Within PBE, the neutral O self-interstitial in BaSrTi2O6 [Amm2] (supercell size: 30 atoms) is found to have a calculated largest energy gap near the Fermi level of 2.005 eV and a calculated electronic gap between occupied and empty levels of 2.005 eV. Experimentally, Ba0.5Sr0.5TiO3 (alloy, Pm-3m) has an optical gap of 3.2 eV (film, spin-coated at 8000 rpm on Si, annealed at 850 C, Tauc plot from reflectance).
A neutral Al-on-Sb antisite (site 6 of 6) in ordered In0.5Al0.5Sb [P3m1] (supercell size: 36 atoms) was studied in PBE, where its calculated largest energy gap near the Fermi level equals 0.278 eV and its calculated electronic gap between occupied and empty levels equals 0.000 eV.